According to r2SCAN meta-GGA, triclinic Li4P2O7 (space group P-1, triclinic) (gap: G0W0, wavelength: 150, thickness: 500) has a calculated Kane energy parameter of the lowest vertical band-to-band transition of 0.05 eV.